Computed values

tetragonal (P42/nmc) HfO2 co-doped with 9.38 at.% La and 9.38 at.% P (cation basis), stress-free, one quasi-random Hf26La3P3O64 cell by r2SCAN+rVV10 (remark: the tetragonal cell is distorted, and is tetragonal only on average) -> average Bader charge of La 2.17 e, average Bader charge of Hf 2.73 e, average Bader charge of P 3.87 e, average Bader charge of O -1.39 e
monoclinic (P21/c) Hf0.5Zr0.5O2 with La on 6.25% of the cation sites and compensating vacancies on 1.56% of the O sites, clamped to the polar phase's (001) plane at +2% biaxial strain, in its own lowest orientation, one quasi-random Hf15Zr15La2O63 cell by r2SCAN+rVV10 -> average Bader charge of La 2.14 e, average Bader charge of Hf 2.72 e, average Bader charge of Zr 2.68 e, average Bader charge of O -1.35 e
lanthanum and niobium co-doped ZrO2, antipolar orthorhombic phase (Pbca), at 12.5% and 12.5% of cation sites, respectively, stress-free, one quasi-random Zr24La4Nb4O64 cell by r2SCAN+rVV10 -> average Bader charge of La 2.14 e, average Bader charge of Zr 2.69 e, average Bader charge of Nb 2.86 e, average Bader charge of O -1.32 e
dual cation-doped m-HfO2 (P21/c) with La on 6.25% and Y on 6.25% of cation sites and charge-compensating vacancies on 3.12% of O sites, stress-free, one quasi-random Hf28La2Y2O62 cell by r2SCAN+rVV10 -> average Bader charge of La 2.14 e, average Bader charge of Hf 2.71 e, average Bader charge of Y 2.25 e, average Bader charge of O -1.37 e